Within r2SCAN ΔSCF on HSE06 geometries, a Si atom (bonded to 1 H at 1.78 Å and 4 C at 1.90 to 1.95 Å; bonded to the added H; 6.8 Å into the 4H-SiC from the interface) at interstitial H (charge -1; 6.8 Å into the 4H-SiC from the interface) in a stack of SiO₂ (nitrided) on SiC (4H polytype, (11-20) plane) (remark: atoms' shifts narrowly missed their lab check; one small model of the interface; the frozen core made Si's shifts 12% too large in test molecules) is found to have an E_B(Si 2p) − ⟨E_B⟩(Si 2p inside defect-free 4H-SiC) of -0.54 eV.
A Si atom (bonded to 4 O at 1.53 to 1.68 Å; 1.5 Å from the defect's centre; 4.0 Å into the amorphous SiO2 from the interface) at an O dangling bond (backed by one Si) (charge -1; 5.4 Å into the amorphous SiO2 from the interface) in a stack of SiO₂-on-Si(001) system compressed by 1.5% along both in-plane axes was studied in r2SCAN ΔSCF on HSE06 geometries (remark: atoms' shifts narrowly missed their lab check; one small model of the interface; the frozen core made Si's shifts 12% too large in test molecules), where its defect-induced shift in the Si 2p binding energy of the same atom equals -2.72 eV.
A complex of a Be dopant on a Si site and a F dopant on a C site (Be_{Si}–F_{C}) in 4H-SiC (4H polytype, charge -1, on the C site with 4 Si at 1.89 Å and the Si site with 4 C at 1.89 to 1.90 Å, atom: Si with 1 F at 1.67 Å and 3 C at 1.83 to 1.86 Å, 1.7 Å from the defect) was studied in r2SCAN ΔSCF (remark: such values missed their lab check; the frozen core may make Si's shifts 10 to 20% too large), where its Si 2p XPS chemical shift vs. the equivalent site in the defect-free crystal equals 0.64 eV, its Si 2p core-level binding energy shift relative to the average over Si sites in the perfect crystal equals 0.63 eV, its initial-state contribution to the Si 2p core-level shift relative to the same site in the perfect crystal equals 0.47 eV and its final-state contribution to the Si 2p core-level shift relative to the same site in the perfect crystal equals 0.17 eV.
A Si atom (bonded to 3 Si at 2.34 to 2.36 Å and 1 Ge at 2.37 Å; 4.9 Å from the defect's centre; 7.6 Å into the Si0.75Ge0.25 from the interface) at interstitial H (charge +1; 6.8 Å into the Si0.75Ge0.25 from the interface) in a stack of SiO2 on Si0.75Ge0.25(001) strained to Si was studied in PBEsol ΔSCF on HSE06 geometries (remark: atoms' shifts narrowly missed their lab check; one small model of the interface; the alloy is an ordered stand-in; the frozen core made Si's shifts 12% too large in test molecules), where its Si 2p core-level shift (CLS) from the mean binding energy inside the Si₀.₇₅Ge₀.₂₅ in the absence of the defect equals 0.21 eV, its initial-state component of the Si 2p binding-energy shift, referenced to the average peak position inside the pristine Si₀.₇₅Ge₀.₂₅ equals 0.21 eV and its screening contribution to the Si 2p core-level shift, referenced to the average inside the Si₀.₇₅Ge₀.₂₅ without the defect equals 0.00 eV.